Computed values

When As1 N6 P1 Zn4 [#8] ((010) in-plane biaxial strain of +2%, no out-of-plane cell relaxation) is calculated with TPSS, the theoretical bandgap energy is 1.7 eV.
We ran HSE on As1 Cr1 O1 Si1 [#129] and found that its theoretical bandgap energy is 0.0 eV.